NiRuCuSi in F-43m
functional: DFT (r2SCAN)
modulus of rigidity (G): 81 GPa
Young's modulus: 218 GPa

YPd2O4 in I41/a, neutral O vacancy (V_O)
functional: DFT (r2SCAN)
vacancy-induced change in total magnetic moment: 0.00 μB

Cu2CdSiTeS3 in Cm, (010) slab
functional: RPBE
H adsorption energy (RPBE): 0.70 eV

Co2Ga3 in P-3m1, (01-11) slab
functional: DFT (r2SCAN)
WF: 4.45 eV

Y3Ni7Ge4 in Immm
functional: DFT (r2SCAN)
ρ_calc: 7.53 g/cm3
energy above the convex hull of competing phases: 83 meV per atom
cohesion energy: 4.88 eV atom⁻¹
density of states at the Fermi energy: 0.55 per eV per atom

K2SiTe5 in I4/mcm, neutral Te vacancy (V_Te)
functional: DFT (r2SCAN)
vacancy-induced change in total magnetic moment: 0.00 μB

CaPbAl4O8 in Imm2, (110) slab
functional: DFT (r2SCAN)
γ_surf: 1.44 J/m²

Mn5Fe5Ga2 in Cm
functional: DFT (r2SCAN)
modulus of rigidity (G): 55 GPa
Young's modulus: 140 GPa